Within r2SCAN+rVV10, ClFINp (R3m) is found to have a site moments (Np) of 3.50 μB.

Within r²SCAN, Au6SnSr2Zn (C2/m) is found to have a mean interband ε2 from 800 to 2500 nm of 41.

CuH6RhSr (P312) was studied in r2SCAN shifted to the HSE06 gap, where its refractive index at long wavelengths equals 2.43, its electronic permittivity equals 5.89, its refractive index at 589 nm equals 2.81, its birefringence at long wavelengths equals 0.445, its birefringence at 589 nm equals 0.825 and its onset of direct absorption at 1 per μm equals 2.28 eV.

Within r²SCAN, B3Cd5FO9 (Cm) is found to have an electron mass (at 16° from the normal to the bc plane) of 0.37 m_e, an electron mass (along b) of 0.40 m_e and an electron mass (at 16° from c) of 0.42 m_e.

Y2MgIrO6 (P21/c) was studied in r²SCAN, where its field gradient Vzz (Y) equals -7.18 ×10²¹ V/m², its field gradient's asymmetry (Y) equals 0.49, its field gradient Vzz (Mg) equals 0.72 ×10²¹ V/m², its field gradient's asymmetry (Mg) equals 0.79, its quadrupole coupling size (Mg) equals 3.47 MHz and its highest NQR line (Mg) equals 0.950 MHz.

LaSc2Pd (P4/mmm) was studied in r²SCAN, where its volume equals 23.8 Å³ per atom.

Within r²SCAN, TiAl3 (I4/mmm) is found to have a mean Bader charge (Ti) of 0.90 e and a mean Bader charge (Al) of -0.30 e.

Ir3Sc2Zn (P-3m1) was studied in r²SCAN, where its formation energy equals -0.84 eV per atom.

GaGdRh2Y (Imm2) was studied in r²SCAN, where its electrons per atom (filled shells, Gd 5d) equals 2.0, its band centre from the Fermi level (filled shells, Gd 5d) equals -2.46 eV, its electrons per atom (filled shells, Gd 4f) equals 7.1, its band centre from the Fermi level (filled shells, Gd 4f) equals -5.19 eV, its electrons per atom (filled shells, Y 4d) equals 1.9 and its band centre from the Fermi level (filled shells, Y 4d) equals -2.42 eV.

Within r²SCAN, La3Ni2Sn7 (Cmmm) is found to have an electrons per atom (filled shells, La 5d) of 2.3, a band centre from the Fermi level (filled shells, La 5d) of -2.42 eV, an electrons per atom (filled shells, La 4f) of 0.2, a band centre from the Fermi level (filled shells, La 4f) of -1.40 eV, an electrons per atom (filled shells, Ni 3d) of 8.9 and a band centre from the Fermi level (filled shells, Ni 3d) of -2.09 eV.

K3Se8Y3Zr (R-3m) was studied in r2SCAN + SOC, where its r2SCAN gap with the coupling equals 1.63 eV.

Within r²SCAN, Ir2NiPt2Rh4 (C2/m) is found to have a plasma frequency of 3.72 eV, a rms Fermi velocity of 2.54 ×10⁵ m/s, a resistivity times mean free path of 10.1 ×10⁻¹⁶ Ω m², a lowest plasma frequency of 3.18 eV, a highest plasma frequency of 4.11 eV and a resistivity times mean free path along best axis of 8.88 ×10⁻¹⁶ Ω m².

Br2Sc2Se (R-3m) was studied in r2SCAN+rVV10, where its reflectance (450 nm) equals 10 %, its reflectance (550 nm) equals 57 %, its reflectance (633 nm) equals 47 % and its reflectance (650 nm) equals 48 %.

HfRhRuTi (F-43m) was studied in r²SCAN, where its plasma frequency equals 4.61 eV, its rms Fermi velocity equals 3.80 ×10⁵ m/s and its resistivity times mean free path equals 9.33 ×10⁻¹⁶ Ω m².

V12Zn3Al (Pmmm) was studied in r²SCAN, where its magnetic moment equals 0.00 μB per atom.

Br6LaLiTl2 (P21/c) was studied in r2SCAN+rVV10, where its electrons per atom (filled shells, Tl 6s) equals 2.0, its band centre from the valence band top (filled shells, Tl 6s) equals -3.15 eV, its electrons per atom (filled shells, Tl 6p) equals 0.8, its electrons per atom (filled shells, La 5d) equals 1.6, its electrons per atom (filled shells, La 4f) equals 0.2 and its band centre from the valence band top (filled shells, La 4f) equals -1.08 eV.